Simulation summary

C in R$\bar{3}$m; optB88-vdW; total energy with respect to the P63/mmc structure 4.29 meV per atom